Calculated properties

At the optB88-vdW//rev-vdW-DF2 level, the reaction MoO(acac)* → MoO* + acac* on Mo(111) (acac: acetylacetonate) (remark: the same calculation in rev-vdW-DF2 missed its lab check; only an estimate, as no saddle converged) shows a forward barrier Ea,fwd, referenced to the adsorbed reactant of 0.99 eV.

At the RPBE//rev-vdW-DF2 level, the reaction Co(PF2)(PF3)* → Co(PF3)* + PF2* on Al/Co-terminated CoAl(110) (remark: an earlier saddle may be higher) shows a forward barrier Ea,fwd, referenced to the adsorbed reactant of 0.50 eV.

According to RPBE//rev-vdW-DF2, conversion of the ring species cyclo[CCHCHCHCHCH]* to cyclo[CCCHCHCHCH]* with release of H* onto Ru(10-11) has a forward barrier Ea,fwd, referenced to the adsorbed reactant of 0.50 eV.

According to optB88-vdW//rev-vdW-DF2, the decomposition of adsorbed SiHF3 to adsorbed SiHF2 and adsorbed F on the silicon-terminated (10-11) face of hexagonal MoSi2 (remark: the same calculation in rev-vdW-DF2 missed its lab check) has a forward barrier Ea,fwd, referenced to the adsorbed reactant of 1.01 eV and a transition-state energy referenced to the vapour-phase reactant of 0.70 eV.

At the optB88-vdW//rev-vdW-DF2 level, SiIOC(CH3)(CHC(CH3)(O))* → SiOC(CH3)(CHC(CH3)(O))* + I* on Ni/Si-terminated NiSi(111) (remark: the same calculation in rev-vdW-DF2 missed its lab check) shows a forward barrier Ea,fwd, referenced to the adsorbed reactant of 0.51 eV.

According to optB88-vdW//rev-vdW-DF2, the reaction CHCN* → CH* + CN* on Co(0001) (remark: the same calculation in rev-vdW-DF2 missed its lab check) has a forward barrier Ea,fwd, referenced to the adsorbed reactant of 0.58 eV.

At the rev-vdW-DF2 level, the reaction Rh(acac)* → Rh* + acac* on Rh(211) (acac: acetylacetonate) (remark: this method missed its lab check) shows a forward barrier Ea,fwd, referenced to the adsorbed reactant of 0.54 eV.

According to optB88-vdW//rev-vdW-DF2, the reaction Ir(acac)(CO)2* → Ir(acac)(CO)* + CO* on Si-terminated IrSi(011) (axes b < a < c) (acac: acetylacetonate) (remark: the same calculation in rev-vdW-DF2 missed its lab check; the saddle has no imaginary mode on a rigid slab) has a forward barrier Ea,fwd, referenced to the adsorbed reactant of 0.34 eV and a transition-state energy referenced to the vapour-phase reactant of -2.31 eV.

At the rev-vdW-DF2 level, the reaction HCN* → CN* + H* on Al/Rh-terminated RhAl(110) (remark: this method missed its lab check) shows a forward barrier Ea,fwd, referenced to the adsorbed reactant of 0.84 eV and a transition-state energy referenced to the vapour-phase reactant of -0.49 eV.

According to optB88-vdW//rev-vdW-DF2, CH3OH(ads) → CH2OH(ads) + H(ads) on Ir(111) at a F precoverage of 3.9 nm⁻² (slab cell with a surface area of 1.03 nm²) (remark: the same calculation in rev-vdW-DF2 missed its lab check on clean surfaces' barriers) has a forward barrier Ea,fwd, referenced to the adsorbed reactant of 0.91 eV, an ETS − E(separately adsorbed products) of 0.86 eV and a ΔETS relative to the clean surface (gas-phase reference for both) of -0.76 eV.

According to optB88-vdW//rev-vdW-DF2, the reaction cyclo[CCCHCHCHCH]* → CCHCHCHCHC* on Ru/Si-terminated CsCl-type RuSi(110) (remark: the same calculation in rev-vdW-DF2 missed its lab check) has a forward barrier Ea,fwd, referenced to the adsorbed reactant of 1.20 eV.

At the rev-vdW-DF2 level, the elementary step Mo(NH)Br3* → Mo(HBr)NBr2* on β-Mo2N(001) with Mo/N termination (remark: this method missed its lab check; the program warned about an electronic state) shows a forward barrier Ea,fwd, referenced to the adsorbed reactant of 2.65 eV.